According to ωB97M-V//ωB97X-D3(BJ), the gas-phase dissociation CF3CHFCF3⁻ (much stretched) → CF3CHCF3 + F⁻ (parent molecule: 1,1,1,2,3,3,3-heptafluoropropane) (remark: not checked against measurements) has an energy of dissociation at 0 K of 1.47 eV. According to ωB97M-V//ωB97X-D3(BJ), loss of F⁺ from gas-phase TiF2(NH3)⁺ leaving neutral TiF(NH3) (remark: not checked against measurements; a ground state's spin is unsure) has an energy of dissociation at 0 K of 17.72 eV. At the ωB97M-V//ωB97X-D3(BJ) level, the gas-phase dissociation Ta(SH)3⁻ (rearranged) → Ta(SH)2⁻ + SH (remark: not checked against measurements; a ground state's spin is unsure) shows an energy of dissociation at 0 K of 5.79 eV. At the ωB97M-V//ωB97X-D3(BJ) level, the reaction SiF2(NH2)2⁺(g) → SiF2(NH2)(g) + NH2⁺(g) (remark: not checked against measurements) shows an energy of dissociation at 0 K of 6.47 eV. According to ωB97M-V//ωB97X-D3(BJ), the gas-phase dissociation Ir(C5Me5)(cod)⁺ → Ir(cod)⁺ + C5Me5 (cod: 1,5-cyclooctadiene) (remark: not checked against measurements) has an energy of dissociation at 0 K of 4.82 eV. According to ωB97M-V//ωB97X-D3(BJ), the gas-phase dissociation Hf(NH2)(NMe2)⁺ → Hf(NMe2)⁺ + NH2 (remark: not checked against measurements) has an energy of dissociation at 0 K of 4.19 eV. At the ωB97M-V//ωB97X-D3(BJ) level, loss of Cl⁺ from gas-phase PtOCl2⁺ leaving neutral PtOCl (remark: not checked against measurements; a ground state's spin is unsure; spin-contaminated) shows an energy of dissociation at 0 K of 5.03 eV. According to ωB97M-V//ωB97X-D3(BJ), the breakup of the free negative ion V(O)H2⁻ into VH2 and O⁻ fragments (remark: not checked against measurements; unsure, as CCSD(T) disagrees) has an energy of dissociation at 0 K of 6.56 eV.